DFT results

| formula | symmetry | method | volume per atom [Å^3/atom] |
|---|---|---|---|
| Ag3KSe4Sn | No. 215 | PBEsol+SOC | 31 |